Simulation summary

HgCd₂S₂Se (space group I4̄m2, #119) / LDA / cell volume per atom 25.1 A^3/atom
Rb₂ZrCl₂Br₄ (space group C2/m, #12), uniaxially strained by -2% along [010] / PBEsol (remark: without LO-TO splitting) / maximum zone-center phonon frequency (no LO-TO splitting) 302 cm-1
Pb₂SSe (space group I4₁/amd, #141) / SevenNet-l3i5 (machine-learned potential) / cell volume per atom 28.6 A^3/atom
Sn₂GeS₂Se₄ (space group P3m1, #156) / PET-OMAD-S+D3(BJ) (machine-learned potential) (remark: doubtful: it relaxed to a cell whose proportions differ from the given one's by over 8%) / wavenumber of the lowest-lying optical phonon at the Brillouin zone centre (negative if imaginary) 29.46 cm-1
SeO₂ (space group Pmc2₁, #26) / HSE06+BSE / lowest direct exciton binding energy 1.274 eV / optical gap (lowest bright exciton) 4.241 eV / refractive index at 589 nm including excitonic effects 2.135; vs expt.: SeO2 (P42/mbc): refractive index = 1.76 (at 589 nm)
Hf₂TiS₅Se (space group Cm, #8) / rVV10 (remark: doubtful) / electron band mass 0.72 m_0
Cs₃Au₂I (space group Immm, #71) / WC / calculated E_gap 2.84 eV
RbTl₃Si₂Se₆ (space group P1, #1) / r2SCAN / average nearest-neighbor distance around Rb (CN = 8) 3.644 Å
Ba₂Ni₃ (space group P3̄m1, #164) / HSE06 / near-Fermi-level density of states (DOS, window half-width ≈ 0.4 eV) 0.629 states/eV per atom
LaSc3S4 (space group Pm-3m), +1.5% biaxial strain in the (001) plane / WC / cell volume per atom 20.0 A^3/atom
Mg5HgO6 (space group P2/m) / M06 / calculated E_gap 3.95 eV
BaMg₂Bi₂ (space group I4/mmm, #139) / r2SCAN (remark: without LO-TO splitting) / maximum zone-center phonon frequency (no LO-TO splitting) 248 cm-1